Relaxed structures from a DFT study of interstitial H near the interface of Al2O3 on As-terminated GaAs(001)

They can include metastable forms and reference structures, such as a clean host or a free molecule. Learned potentials proposed many of the starting structures, and made any amorphous part.

A periodic cell (Al56As56Ga48H5O78, charge +1), relaxed in HSE06:
243
Lattice="11.3358 0 0 0 11.3358 0 -0.0883 -0.3394 31.3893" pbc="T T T"
As 9.631 3.468 0.014
As 1.107 6.506 0.242
As 3.623 3.518 0.25
As 7.553 7.327 0.294
As 0.868 0.398 0.362
H 0.044 5.455 0.511
As 10.335 10.034 0.536
As 4.867 10.156 0.723
As 6.564 0.579 0.902
Ga 8.589 5.289 1.355
Ga 11.174 2.529 1.591
Ga 5.383 2.675 1.718
Ga 2.708 5.275 1.665
Ga 0.041 8.068 1.769
Ga 5.901 8.175 1.855
Ga 2.766 11.021 1.853
Ga 8.582 10.944 2.058
As 7.085 3.964 2.958
As 4.24 6.739 3.026
As 1.325 3.853 3.135
As 9.848 6.68 3.09
As 1.453 9.481 3.21
As 4.13 1.168 3.259
As 9.95 1.168 3.269
As 7.145 9.543 3.429
Ga 5.652 5.301 4.442
Ga 8.42 2.581 4.54
Ga 11.276 5.298 4.531
Ga 2.869 8.072 4.588
Ga 0.032 10.977 4.583
Ga 5.607 11.042 4.63
Ga 2.718 2.543 4.662
Ga 8.555 8.043 4.677
As 7.048 1.133 5.999
As 9.861 3.926 6.008
As 4.232 3.954 5.979
As 7.042 6.643 5.985
As 1.4 6.686 5.98
As 9.971 9.546 6.002
As 4.213 9.57 6.015
As 1.38 1.055 6.065
Ga 5.605 8.07 7.342
Ga 8.555 11.048 7.33
Ga 11.269 2.485 7.429
Ga 5.645 2.554 7.417
Ga 2.811 5.323 7.438
Ga 0.029 8.128 7.417
Ga 8.465 5.302 7.456
Ga 2.793 10.961 7.468
As 7.275 9.362 8.615
As 4.187 1.148 8.829
As 1.365 3.906 8.841
As 9.926 6.723 8.832
As 9.872 1.078 8.877
As 7.034 3.925 8.883
As 4.212 6.761 8.867
As 1.376 9.554 8.875
H 6.341 10.221 9.464
Ga 2.763 2.533 10.296
Ga 8.456 2.519 10.281
Ga 11.301 5.312 10.278
Ga 5.633 5.362 10.29
Ga 8.553 8.088 10.313
Ga 2.782 8.161 10.294
Ga 11.287 10.967 10.282
Ga 5.349 0.032 10.62
As 1.372 1.049 11.673
As 4.212 3.964 11.696
As 9.829 3.962 11.708
As 1.375 6.72 11.71
As 7.069 6.748 11.723
As 4.176 9.596 11.74
As 9.857 9.58 11.729
As 7.115 1.145 11.814
Ga 11.235 2.465 13.014
Ga 5.664 2.634 13.15
Ga 11.247 8.097 13.113
Ga 5.698 8.236 13.097
Ga 2.791 5.333 13.171
Ga 8.436 5.348 13.248
Ga 2.775 11.032 13.189
Ga 8.487 10.969 13.252
As 1.346 3.786 14.432
As 9.943 1.107 14.55
As 4.24 1.211 14.49
As 4.286 6.834 14.494
As 1.345 9.501 14.484
As 7.024 9.555 14.644
As 7.032 3.928 14.71
As 9.891 6.749 14.669
Ga 5.646 -0.173 15.918
Ga 11.213 5.053 15.904
Ga 2.826 8.196 15.92
Ga 0.088 10.989 15.933
Ga 2.778 2.517 15.999
Ga 5.481 5.348 16.041
Ga 8.523 2.442 16.098
Ga 8.536 8.236 16.154
As 1.914 6.087 16.985
As 3.682 10.226 17.152
As 9.527 10.195 17.161
As 1.849 0.623 17.399
As 3.677 4.379 17.43
As 10.134 3.596 17.5
As 7.054 6.692 17.517
As 7.019 1.053 17.55
H 5.924 2.144 17.703
H 1.455 6.37 18.394
Al 8.703 5.205 18.598
Al 10.019 9.847 19.429
Al 4.229 10.258 19.508
O 9.737 6.109 19.698
Al 6.383 7.393 19.737
O 10.884 8.335 19.946
O 5.046 8.72 20.004
O 5.305 0.282 20.096
O 8.19 4.329 20.148
O 8.386 10.13 20.122
O 2.218 7.476 20.24
O 2.557 10.3 20.168
Al 7.259 0.123 20.32
O 2.723 1.978 20.268
Al 1.473 0.563 20.429
O 5.476 3.242 20.424
Al 1.173 9.066 20.398
O 0.053 10.65 20.419
O 5.118 6.252 20.456
O 8.252 1.596 20.565
Al 4.438 1.79 20.582
O 0.256 1.955 20.612
O 0.357 4.625 20.627
Al 3.927 7.544 20.707
Al 7.246 3.065 20.815
O 2.842 4.672 20.817
Al 1.549 5.897 20.811
O 7.738 7.742 20.795
Al 9.888 4.757 20.931
Al 9.587 7.419 20.921
Al 1.53 3.257 20.95
Al 4.591 4.69 21.142
Al 9.982 1.658 21.292
Al 7.867 9.232 21.867
O 9.688 3.266 22.065
O 9.602 8.902 22.141
O 7.205 10.915 22.128
O 9.738 6.055 22.176
O 1.052 9.043 22.169
O 1.777 0.613 22.287
O 4.398 1.697 22.349
O 3.761 7.718 22.439
Al 10.928 10.12 22.388
O 10.143 0.4 22.5
O 1.326 6.361 22.521
O 7.009 2.904 22.589
O 1.477 3.436 22.891
O 4.851 4.52 22.855
O 4.146 10.24 22.935
Al 3.409 0.386 23.025
Al 2.07 7.91 23.019
O 6.678 8.52 23.165
Al 4.937 8.808 23.268
Al 5.449 2.609 23.441
Al 8.566 3.06 23.416
Al 1.347 1.791 23.571
Al 1.31 5.05 23.71
Al 7.518 0.225 23.756
Al 9.536 5.93 23.902
O 8.642 1.548 24.23
O 11.206 10.328 24.188
O 6.016 0.936 24.36
O 8.487 4.508 24.361
Al 10.051 0.407 24.532
O 2.742 1.127 24.495
O 8.755 7.39 24.455
O -0.031 1.796 24.61
Al 4.605 5.051 24.588
O 2.763 5.595 24.585
O 8.662 10.414 24.559
O 11.098 5.357 24.65
O 2.062 8.484 24.67
Al 6.741 7.665 24.816
O 4.964 3.319 24.947
O 4.929 8.243 24.936
O 6.285 5.935 25.017
Al 9.121 8.886 25.334
Al 0.782 9.519 25.397
Al 7.496 4.892 25.828
Al 3.486 9.003 25.802
O 4.249 10.596 25.94
Al 5.61 0.366 25.99
Al 2.859 0.54 26.18
O 7.578 8.516 26.258
O 10.732 8.748 26.284
Al -0.011 1.978 26.388
Al 2.738 6.028 26.37
O 1.918 10.34 26.394
O 10.31 0.513 26.501
O 4.153 5.034 26.477
Al 10.825 5.113 26.485
O 8.992 5.607 26.597
Al 4.738 3.384 26.719
O 4.461 1.514 26.829
O 1.713 1.862 26.815
O 6.986 0.055 26.917
O 10.627 3.458 26.971
O 6.557 3.836 26.957
O 1.144 5.608 26.951
O 3.172 7.678 26.958
Al 7.721 8.396 27.981
Al 11.121 8.68 28.098
Al 10.337 0.312 28.267
O 3.775 3.15 28.411
Al 8.835 5.644 28.372
O 7.431 6.733 28.483
Al 6.946 0.132 28.628
Al 1.731 2.353 28.556
O 10.556 5.506 28.638
O 9.413 8.599 28.611
Al 4.455 1.395 28.73
O 11.217 1.763 28.723
Al 6.813 3.57 28.725
O 1.046 7.616 28.673
Al 2.964 7.705 28.749
O 0.197 10.335 28.659
O 8.479 4.021 28.877
Al 1.055 5.734 28.879
O 5.149 -0.241 28.987
O 6.242 1.926 28.98
Al 10.562 3.532 29.039
O 8.807 0.012 29.101
O 2.672 0.888 29.061
O 1.078 3.891 29.129
O 2.916 5.898 29.065
O 7.117 9.531 29.21
O 4.846 7.789 29.284
O 5.667 4.861 29.399
O 2.948 9.425 29.368
Al 1.758 10.743 29.533
Al 3.909 4.488 29.614
Al 6.112 6.571 29.726
Al 4.763 9.544 29.721
Al 8.806 9.729 29.938
H 6.853 0.416 30.839

A periodic cell (Al56As56Ga48H5O78, net moment 1 μB), relaxed in HSE06:
243
Lattice="11.3358 0 0 0 11.3358 0 -0.0883 -0.3394 31.3893" pbc="T T T"
As 9.614 3.489 0.008
As 1.085 6.519 0.234
As 3.614 3.533 0.25
As 7.548 7.353 0.288
As 0.85 0.413 0.364
H 0.021 5.466 0.498
As 10.322 10.045 0.541
As 4.841 10.185 0.721
As 6.541 0.604 0.894
Ga 8.575 5.308 1.368
Ga 11.15 2.552 1.595
Ga 5.37 2.702 1.738
Ga 2.69 5.294 1.661
Ga 0.027 8.078 1.779
Ga 5.886 8.21 1.844
Ga 2.737 11.038 1.872
Ga 8.548 10.957 2.045
As 7.066 4.002 2.975
As 4.215 6.788 2.997
As 1.304 3.874 3.128
As 9.828 6.699 3.102
As 9.898 1.19 3.245
As 1.42 9.499 3.226
As 4.115 1.183 3.265
As 7.128 9.557 3.434
Ga 5.636 5.389 4.434
Ga 11.258 5.313 4.545
Ga 8.391 2.592 4.561
Ga 2.858 8.095 4.601
Ga 11.281 10.989 4.57
Ga 5.591 11.057 4.649
Ga 2.696 2.564 4.66
Ga 8.535 8.061 4.707
As 4.21 4.031 5.918
As 1.305 1.07 6.007
As 7.039 1.131 6.024
As 9.838 3.94 6.017
As 1.383 6.706 5.986
As 7.013 6.695 6.032
As 4.212 9.573 6.033
As 9.924 9.568 6.042
Ga 5.619 2.634 7.333
Ga 11.25 2.494 7.437
Ga 2.797 5.338 7.445
Ga 0.009 8.143 7.435
Ga 2.709 10.97 7.386
Ga 8.475 11.003 7.439
Ga 8.439 5.314 7.475
Ga 5.639 8.158 7.457
As 3.906 1.408 8.535
As 1.332 3.935 8.847
As 9.901 6.739 8.844
As 9.879 1.067 8.885
As 7.031 3.891 8.892
As 4.219 6.749 8.876
As 1.397 9.545 8.884
As 7.125 9.517 8.866
H 4.991 0.487 9.476
Ga 8.462 2.472 10.315
Ga 2.725 2.564 10.305
Ga 5.646 5.345 10.297
Ga 11.273 5.331 10.277
Ga 2.82 8.147 10.324
Ga 8.52 8.117 10.293
Ga 11.296 10.947 10.289
Ga 5.883 10.835 10.487
As 1.401 1.019 11.676
As 4.24 3.923 11.702
As 9.844 3.938 11.716
As 1.392 6.694 11.716
As 7.098 6.718 11.734
As 9.883 9.545 11.745
As 4.25 9.552 11.747
As 7.172 1.055 11.842
Ga 11.26 2.434 13.017
Ga 5.697 2.544 13.123
Ga 11.277 8.071 13.122
Ga 5.702 8.171 13.117
Ga 2.814 5.297 13.17
Ga 2.85 10.997 13.157
Ga 8.454 5.311 13.256
Ga 8.556 10.958 13.283
As 1.366 3.756 14.443
As 4.27 1.174 14.506
As 4.306 6.774 14.527
As 1.395 9.482 14.475
As 10.002 1.083 14.593
As 7.054 9.52 14.639
As 7.045 3.869 14.705
As 9.913 6.718 14.679
Ga 11.233 5.025 15.915
Ga 2.845 8.156 15.924
Ga 0.14 10.953 15.944
Ga 5.677 11.114 15.925
Ga 2.8 2.481 16.003
Ga 8.551 2.416 16.11
Ga 5.497 5.28 16.053
Ga 8.549 8.208 16.149
As 1.937 6.045 17.011
As 3.708 10.186 17.164
As 9.564 10.159 17.156
As 1.885 0.588 17.421
As 10.141 3.586 17.526
As 3.693 4.329 17.456
As 7.055 6.672 17.521
As 7.049 1.008 17.567
H 5.953 2.095 17.738
H 1.465 6.307 18.424
Al 8.71 5.205 18.603
Al 10.038 9.837 19.424
Al 4.241 10.251 19.513
O 9.742 6.111 19.706
Al 6.396 7.384 19.738
O 10.9 8.328 19.963
O 5.064 8.718 20.023
O 5.306 0.281 20.098
O 8.409 10.128 20.127
O 8.193 4.335 20.162
O 2.232 7.479 20.249
O 2.573 10.296 20.185
Al 7.275 0.126 20.282
O 2.729 1.983 20.275
Al 1.483 0.563 20.417
O 5.482 3.239 20.427
Al 1.189 9.067 20.406
O 0.065 10.647 20.423
O 5.125 6.248 20.463
O 8.262 1.6 20.566
Al 4.444 1.786 20.581
O 0.263 1.955 20.612
O 0.361 4.625 20.634
Al 3.94 7.543 20.715
Al 7.251 3.064 20.817
O 2.845 4.673 20.822
Al 1.553 5.9 20.806
O 7.747 7.744 20.8
Al 9.892 4.758 20.934
Al 9.594 7.419 20.929
Al 1.535 3.258 20.952
Al 4.595 4.686 21.139
Al 9.989 1.66 21.29
Al 7.877 9.242 21.859
O 9.697 3.266 22.07
O 9.608 8.903 22.15
O 7.21 10.921 22.115
O 9.744 6.054 22.183
O 1.061 9.046 22.178
O 1.777 0.617 22.287
O 4.401 1.696 22.35
O 3.769 7.718 22.447
Al 10.936 10.123 22.386
O 10.15 0.404 22.501
O 1.33 6.363 22.52
O 7.013 2.904 22.591
O 1.477 3.438 22.896
O 4.853 4.518 22.854
Al 3.407 0.39 23.025
Al 2.077 7.908 23.021
O 4.141 10.242 22.954
O 6.683 8.529 23.166
Al 4.943 8.813 23.27
Al 5.45 2.611 23.44
Al 8.57 3.061 23.416
Al 1.344 1.793 23.572
Al 7.519 0.228 23.744
Al 1.309 5.053 23.71
Al 9.537 5.931 23.907
O 8.642 1.549 24.229
O 11.207 10.331 24.189
O 6.02 0.938 24.36
O 8.487 4.509 24.362
Al 10.05 0.409 24.531
O 2.742 1.132 24.496
O 8.755 7.392 24.455
O -0.031 1.797 24.614
Al 4.605 5.053 24.586
O 2.764 5.598 24.584
O 8.661 10.419 24.555
O 11.099 5.363 24.656
O 2.063 8.482 24.674
Al 6.745 7.67 24.814
O 4.964 3.321 24.947
O 4.934 8.248 24.939
O 6.285 5.939 25.012
Al 9.122 8.892 25.329
Al 0.783 9.52 25.396
Al 7.494 4.895 25.827
Al 3.488 9.008 25.801
O 4.25 10.602 25.946
Al 5.611 0.372 25.991
Al 2.858 0.546 26.181
O 7.579 8.525 26.254
O 10.731 8.752 26.283
Al -0.016 1.981 26.393
Al 2.74 6.034 26.371
O 1.919 10.345 26.388
O 10.305 0.516 26.503
O 4.155 5.04 26.474
Al 10.825 5.121 26.494
O 8.987 5.616 26.591
Al 4.737 3.389 26.72
O 4.459 1.52 26.828
O 1.71 1.867 26.817
O 6.985 0.065 26.921
O 10.621 3.464 26.967
O 6.555 3.841 26.955
O 1.148 5.611 26.952
O 3.174 7.683 26.957
Al 7.717 8.409 27.978
Al 11.117 8.688 28.1
Al 10.329 0.315 28.271
O 3.773 3.16 28.409
Al 8.829 5.658 28.367
O 7.423 6.744 28.474
Al 6.941 0.137 28.633
Al 1.724 2.359 28.559
O 10.552 5.519 28.619
O 9.408 8.607 28.609
Al 4.449 1.405 28.732
O 11.21 1.769 28.717
Al 6.808 3.581 28.727
O 1.043 7.624 28.667
Al 2.961 7.714 28.748
O 0.195 10.342 28.656
O 8.474 4.034 28.867
Al 1.052 5.743 28.885
O 5.141 -0.233 28.983
O 6.237 1.937 28.978
Al 10.552 3.54 29.042
O 8.801 0.016 29.104
O 2.666 0.897 29.063
O 1.069 3.899 29.126
O 2.914 5.906 29.064
O 7.11 9.541 29.206
O 4.838 7.802 29.283
O 5.665 4.873 29.395
O 2.938 9.435 29.364
Al 1.749 10.753 29.546
Al 3.907 4.497 29.618
Al 6.108 6.586 29.727
Al 4.749 9.557 29.725
Al 8.795 9.73 29.947
H 6.827 0.449 30.829

A periodic cell (Al56As56Ga48H5O78, net moment 1 μB), relaxed in HSE06:
243
Lattice="11.3358 0 0 0 11.3358 0 -0.0883 -0.3394 31.3893" pbc="T T T"
As 9.623 3.477 0.023
As 1.099 6.511 0.247
As 3.621 3.513 0.251
As 7.555 7.346 0.294
As 0.862 0.4 0.369
H 0.033 5.459 0.51
As 10.329 10.037 0.545
As 4.854 10.166 0.735
As 6.554 0.588 0.913
Ga 8.582 5.302 1.374
Ga 11.17 2.537 1.601
Ga 5.378 2.69 1.744
Ga 2.702 5.272 1.668
Ga 0.033 8.072 1.787
Ga 5.899 8.188 1.864
Ga 2.748 11.026 1.881
Ga 8.57 10.946 2.07
As 7.077 3.991 2.981
As 4.235 6.739 3.015
As 1.317 3.86 3.144
As 9.837 6.689 3.11
As 1.431 9.485 3.236
As 4.123 1.174 3.272
As 9.946 1.172 3.264
As 7.135 9.549 3.447
Ga 8.424 2.583 4.544
Ga 5.653 5.347 4.478
Ga 11.268 5.304 4.554
Ga 2.869 8.062 4.589
Ga -0.012 10.974 4.617
Ga 2.71 2.549 4.677
Ga 8.544 8.053 4.712
Ga 5.596 11.051 4.667
As 7.066 1.15 5.998
As 9.846 3.938 6.022
As 4.211 3.989 5.979
As 1.387 6.696 5.992
As 7.019 6.697 6.046
As 4.192 9.548 6.013
As 1.343 1.072 6.067
As 9.924 9.561 6.057
Ga 5.661 2.608 7.384
Ga 0.004 8.128 7.439
Ga 2.727 10.933 7.435
Ga 8.46 11.009 7.433
Ga 11.249 2.497 7.453
Ga 2.796 5.338 7.462
Ga 8.451 5.319 7.477
Ga 5.633 8.174 7.454
H 5.368 -0.036 7.778
As 4.414 0.908 8.68
As 9.869 1.067 8.888
As 1.381 3.886 8.858
As 7.043 3.921 8.906
As 9.906 6.732 8.858
As 4.217 6.76 8.88
As 1.369 9.532 8.899
As 7.078 9.565 8.878
Ga 2.82 2.475 10.281
Ga 8.454 2.483 10.311
Ga 11.299 5.303 10.283
Ga 5.638 5.359 10.31
Ga 2.806 8.149 10.326
Ga 8.498 8.137 10.282
Ga 11.281 10.953 10.301
Ga 5.71 10.973 10.373
As 1.392 1.026 11.677
As 4.228 3.936 11.704
As 9.837 3.941 11.716
As 1.381 6.698 11.72
As 7.089 6.737 11.735
As 4.221 9.594 11.722
As 9.86 9.552 11.743
As 7.096 1.077 11.788
Ga 11.249 2.442 13.015
Ga 5.679 2.573 13.124
Ga 11.257 8.079 13.119
Ga 5.687 8.207 13.094
Ga 2.801 5.306 13.173
Ga 2.819 11.005 13.163
Ga 8.497 10.97 13.24
Ga 8.444 5.324 13.252
As 1.353 3.763 14.443
As 4.253 1.186 14.501
As 4.293 6.804 14.511
As 1.373 9.485 14.477
As 9.957 1.087 14.564
As 7.031 9.536 14.635
As 7.036 3.884 14.704
As 9.9 6.726 14.68
Ga 11.221 5.032 15.914
Ga 2.832 8.17 15.925
Ga 0.105 10.964 15.927
Ga 5.656 11.13 15.924
Ga 2.789 2.491 16.002
Ga 5.488 5.306 16.038
Ga 8.534 2.423 16.106
Ga 8.534 8.221 16.143
As 1.926 6.056 17.005
As 3.685 10.204 17.162
As 9.543 10.171 17.159
As 1.854 0.601 17.413
As 3.689 4.346 17.442
As 10.132 3.585 17.521
As 7.051 6.677 17.519
As 7.032 1.018 17.569
H 5.936 2.106 17.743
H 1.461 6.319 18.419
Al 8.703 5.203 18.602
Al 10.028 9.837 19.424
Al 4.23 10.251 19.509
O 9.736 6.107 19.707
Al 6.387 7.384 19.736
O 10.89 8.328 19.962
O 5.052 8.716 20.017
O 5.298 0.277 20.102
O 8.399 10.126 20.129
O 8.186 4.331 20.162
O 2.562 10.295 20.184
Al 7.266 0.124 20.285
O 2.722 1.979 20.277
O 2.224 7.476 20.251
Al 1.475 0.561 20.42
O 5.476 3.237 20.432
Al 1.179 9.064 20.407
O 0.055 10.646 20.427
O 5.119 6.247 20.465
O 8.255 1.596 20.57
Al 4.437 1.784 20.584
O 0.256 1.953 20.617
O 0.355 4.623 20.637
Al 3.932 7.541 20.714
Al 7.246 3.061 20.82
O 2.839 4.67 20.825
Al 1.547 5.896 20.81
O 7.738 7.741 20.801
Al 9.885 4.755 20.935
Al 9.586 7.417 20.928
Al 1.529 3.255 20.955
Al 4.59 4.685 21.143
Al 9.982 1.656 21.295
Al 7.869 9.238 21.861
O 9.69 3.264 22.072
O 7.204 10.918 22.119
O 9.737 6.052 22.184
O 9.601 8.9 22.151
O 1.054 9.042 22.179
O 1.772 0.613 22.291
O 4.396 1.692 22.354
O 3.763 7.716 22.447
Al 10.928 10.119 22.388
O 10.143 0.4 22.505
O 1.326 6.36 22.525
O 7.008 2.902 22.595
O 1.473 3.435 22.9
O 4.848 4.516 22.858
Al 3.403 0.385 23.028
Al 2.071 7.907 23.023
O 4.135 10.237 22.959
O 6.678 8.525 23.17
Al 4.938 8.808 23.273
Al 5.447 2.606 23.445
Al 8.565 3.058 23.42
Al 1.341 1.789 23.576
Al 7.515 0.224 23.748
Al 1.307 5.049 23.714
Al 9.535 5.928 23.909
O 8.638 1.545 24.233
O 11.202 10.325 24.192
O 6.016 0.933 24.364
O 8.485 4.505 24.367
Al 10.046 0.405 24.535
O 2.739 1.127 24.5
O 8.752 7.388 24.46
O -0.034 1.792 24.618
Al 4.603 5.049 24.591
O 2.761 5.593 24.59
O 8.657 10.414 24.56
O 11.096 5.359 24.658
O 2.059 8.477 24.676
Al 6.741 7.666 24.818
O 4.93 8.242 24.942
O 4.963 3.316 24.951
O 6.284 5.934 25.018
Al 9.119 8.887 25.334
Al 0.78 9.515 25.399
Al 7.494 4.892 25.833
Al 3.484 9.004 25.805
Al 5.609 0.365 25.996
O 4.248 10.596 25.95
Al 2.857 0.541 26.185
O 7.576 8.519 26.259
O 10.729 8.747 26.288
Al -0.018 1.976 26.397
Al 2.738 6.028 26.376
O 1.917 10.339 26.391
O 10.303 0.51 26.507
O 4.153 5.035 26.478
Al 10.824 5.114 26.496
O 8.988 5.61 26.599
Al 4.736 3.384 26.725
O 4.459 1.514 26.833
O 1.708 1.862 26.82
O 6.983 0.057 26.927
O 10.62 3.458 26.971
O 6.555 3.837 26.961
O 1.144 5.606 26.957
O 3.171 7.678 26.962
Al 7.716 8.4 27.984
Al 11.117 8.681 28.104
Al 10.33 0.308 28.275
O 3.775 3.154 28.413
Al 8.83 5.649 28.375
O 7.424 6.736 28.48
Al 6.941 0.131 28.639
Al 1.723 2.352 28.563
O 10.552 5.51 28.633
O 9.408 8.6 28.614
Al 4.45 1.398 28.739
O 11.209 1.763 28.722
Al 6.809 3.574 28.732
O 1.043 7.617 28.674
O 0.196 10.336 28.66
Al 2.962 7.707 28.753
O 8.475 4.026 28.876
Al 1.052 5.736 28.891
O 5.143 -0.239 28.994
O 6.239 1.929 28.983
O 8.802 0.008 29.109
O 2.666 0.889 29.062
Al 10.553 3.533 29.053
O 1.07 3.891 29.133
O 2.914 5.898 29.067
O 7.11 9.533 29.212
O 4.84 7.793 29.291
O 5.666 4.866 29.402
O 2.942 9.427 29.371
Al 1.752 10.745 29.549
Al 3.908 4.489 29.624
Al 6.11 6.578 29.735
Al 4.754 9.549 29.735
Al 8.796 9.722 29.953
H 6.84 0.422 30.847

A periodic cell (Al56As56Ga48H5O78, charge -1), relaxed in HSE06:
243
Lattice="11.3358 0 0 0 11.3358 0 -0.0883 -0.3394 31.3893" pbc="T T T"
As 9.621 3.469 0.019
As 3.625 3.515 0.249
As 1.098 6.5 0.242
As 7.554 7.334 0.291
As 0.859 0.396 0.373
H 0.033 5.448 0.497
As 10.331 10.027 0.545
As 4.856 10.155 0.734
As 6.555 0.577 0.908
Ga 8.578 5.288 1.385
Ga 11.153 2.532 1.619
Ga 5.376 2.675 1.747
Ga 2.699 5.268 1.68
Ga 0.036 8.057 1.792
Ga 5.897 8.173 1.868
Ga 2.751 11.017 1.882
Ga 8.569 10.934 2.074
As 7.072 3.97 2.982
As 4.229 6.741 3.029
As 1.312 3.85 3.145
As 9.837 6.676 3.109
As 1.438 9.475 3.231
As 4.12 1.164 3.274
As 9.929 1.163 3.279
As 7.138 9.532 3.446
Ga 5.639 5.321 4.48
Ga 8.394 2.562 4.581
Ga 11.262 5.29 4.567
Ga 2.865 8.069 4.621
Ga -0.009 10.96 4.617
Ga 2.711 2.547 4.689
Ga 8.553 8.044 4.724
Ga 5.601 11.036 4.667
As 7.037 1.115 6.034
As 9.842 3.916 6.034
As 4.226 3.961 5.99
As 1.388 6.68 6.003
As 7.023 6.662 6.024
As 4.208 9.556 6.044
As 1.353 1.05 6.059
As 9.938 9.555 6.053
Ga 0.01 8.126 7.449
Ga 5.63 8.109 7.444
Ga 5.598 2.511 7.461
Ga 11.259 2.468 7.463
Ga 2.806 5.316 7.468
Ga 8.437 5.296 7.494
Ga 2.76 10.962 7.477
Ga 8.451 10.985 7.468
As 4.123 1.122 8.831
As 7.098 9.462 8.83
H 6.998 0.996 8.935
As 9.879 1.052 8.899
As 1.36 3.894 8.867
As 7.024 3.897 8.906
As 9.902 6.723 8.859
As 4.195 6.753 8.896
As 1.393 9.518 8.903
Ga 6.035 0.051 9.912
Ga 2.758 2.488 10.315
Ga 8.438 2.462 10.324
Ga 11.303 5.322 10.294
Ga 5.638 5.352 10.301
Ga 8.488 8.103 10.305
Ga 11.301 10.946 10.292
Ga 2.87 8.214 10.387
As 4.373 9.752 11.558
As 1.379 1.016 11.708
As 4.218 3.931 11.707
As 9.841 3.953 11.714
As 1.399 6.723 11.713
As 9.855 9.552 11.739
As 7.064 6.73 11.758
As 7.113 1.094 11.856
Ga 11.239 2.449 13.021
Ga 5.629 8.276 13.021
Ga 5.67 2.573 13.144
Ga 11.262 8.084 13.115
Ga 2.89 10.951 13.089
Ga 2.797 5.314 13.167
Ga 8.446 5.322 13.251
Ga 8.494 10.961 13.259
As 1.353 3.765 14.45
As 4.24 1.174 14.503
As 4.296 6.826 14.488
As 1.39 9.502 14.455
As 9.957 1.089 14.575
As 7.015 9.518 14.63
As 7.033 3.892 14.717
As 9.901 6.729 14.681
Ga 11.22 5.036 15.915
Ga 2.821 8.167 15.904
Ga 0.121 10.969 15.916
Ga 5.656 11.124 15.915
Ga 2.792 2.49 16.002
Ga 5.482 5.325 16.022
Ga 8.533 2.426 16.112
Ga 8.528 8.223 16.13
As 1.926 6.057 17.011
As 9.559 10.163 17.15
As 3.683 10.195 17.161
As 1.858 0.598 17.426
As 3.694 4.355 17.437
As 10.127 3.593 17.532
As 7.047 6.686 17.521
As 7.036 1.004 17.577
H 5.939 2.086 17.773
H 1.459 6.309 18.431
Al 8.697 5.214 18.599
Al 10.037 9.837 19.412
Al 4.233 10.255 19.5
O 9.733 6.118 19.707
Al 6.393 7.391 19.733
O 10.899 8.331 19.969
O 5.06 8.726 20.024
O 5.294 0.282 20.099
O 8.413 10.133 20.129
Al 7.275 0.134 20.248
O 8.183 4.345 20.169
O 2.57 10.3 20.191
O 2.725 1.993 20.277
O 2.231 7.488 20.255
Al 1.478 0.57 20.395
O 5.478 3.242 20.432
Al 1.187 9.073 20.406
O 0.059 10.651 20.426
O 5.124 6.255 20.469
O 8.262 1.605 20.567
Al 4.44 1.789 20.578
O 0.258 1.962 20.611
O 0.356 4.632 20.637
Al 3.94 7.551 20.714
Al 7.247 3.067 20.816
O 2.84 4.679 20.824
Al 1.549 5.906 20.799
O 7.741 7.751 20.805
Al 9.885 4.763 20.929
Al 9.589 7.425 20.93
Al 1.53 3.264 20.95
Al 4.591 4.692 21.137
Al 9.985 1.664 21.287
Al 7.875 9.254 21.851
O 9.695 3.271 22.07
O 7.205 10.93 22.108
O 9.741 6.058 22.184
O 9.604 8.908 22.155
O 1.059 9.051 22.179
O 1.771 0.622 22.282
O 4.399 1.696 22.35
O 3.769 7.722 22.448
Al 10.933 10.129 22.379
O 10.147 0.41 22.503
O 1.33 6.367 22.519
O 7.01 2.906 22.593
O 1.473 3.442 22.897
O 4.849 4.52 22.855
Al 3.398 0.392 23.019
Al 2.076 7.913 23.017
O 4.129 10.242 22.977
O 6.683 8.538 23.171
Al 4.942 8.816 23.273
Al 5.448 2.61 23.44
Al 8.567 3.064 23.415
Al 1.34 1.794 23.569
Al 7.517 0.231 23.736
Al 1.307 5.057 23.708
Al 9.537 5.933 23.907
O 8.64 1.552 24.229
O 11.203 10.332 24.187
O 6.021 0.938 24.363
O 8.487 4.51 24.365
Al 10.048 0.412 24.529
O 2.738 1.133 24.494
O 8.754 7.392 24.459
O -0.032 1.797 24.617
Al 4.603 5.053 24.587
O 2.762 5.597 24.588
O 8.658 10.423 24.556
O 11.099 5.365 24.657
O 2.059 8.477 24.673
Al 6.744 7.672 24.815
O 4.963 3.32 24.948
O 4.932 8.246 24.941
O 6.286 5.939 25.015
Al 9.12 8.895 25.328
Al 0.781 9.519 25.392
Al 7.496 4.896 25.831
Al 3.484 9.009 25.801
Al 5.614 0.37 25.995
O 4.253 10.6 25.952
Al 2.86 0.545 26.18
O 7.579 8.527 26.256
O 10.73 8.752 26.283
Al -0.015 1.979 26.397
Al 2.738 6.032 26.375
O 1.92 10.343 26.38
O 10.305 0.513 26.504
O 4.154 5.039 26.474
Al 10.826 5.118 26.499
O 8.989 5.614 26.598
Al 4.737 3.387 26.723
O 4.461 1.519 26.83
O 1.712 1.865 26.817
O 6.985 0.063 26.929
O 10.62 3.461 26.966
O 6.556 3.839 26.956
O 1.146 5.61 26.957
O 3.172 7.683 26.957
Al 7.719 8.405 27.981
Al 11.118 8.685 28.101
Al 10.332 0.31 28.273
O 3.772 3.157 28.409
Al 8.83 5.654 28.375
O 7.423 6.74 28.474
Al 6.942 0.133 28.643
Al 1.728 2.354 28.561
O 10.553 5.514 28.629
O 9.41 8.603 28.61
Al 4.45 1.401 28.74
O 11.213 1.765 28.715
Al 6.808 3.578 28.73
O 1.044 7.622 28.67
Al 2.965 7.711 28.749
O 0.2 10.339 28.654
O 8.473 4.031 28.872
Al 1.053 5.741 28.897
O 5.142 -0.237 28.993
O 6.238 1.933 28.98
O 8.805 0.009 29.107
O 2.667 0.89 29.06
Al 10.556 3.534 29.06
O 1.071 3.894 29.128
O 2.916 5.902 29.062
O 7.113 9.537 29.208
O 4.841 7.797 29.282
O 5.664 4.869 29.392
O 2.941 9.43 29.367
Al 3.907 4.491 29.625
Al 1.751 10.748 29.557
Al 6.111 6.581 29.733
Al 4.752 9.551 29.737
Al 8.798 9.723 29.956
H 6.848 0.404 30.841
